Simulation summary

Compound, Space group, Theory, Conduction-band effective mass [mₑ]
C6H6OS4, Cc, r2SCAN+rVV10, 4.00
CuMgV2O7, P2/c, r²SCAN, 12.00